{"formula": "the reaction Zn(C2H5)2* → Zn(C2H5)* + C2H5* on Mo(110) precovered with 3.6 C2H5 per nm²", "case": "1.12 nm² cell", "xc": "harmonic transition-state theory on RPBE//rev-vdW-DF2", "remark": "the layer rearranges into a higher form than its reference, and a lower one may exist; may be too fast, as any rise to the separated fragments isn't counted", "log10 of the reaction probability per collision from the gas (300 °C, if the layer doesn't block it)": -7.0}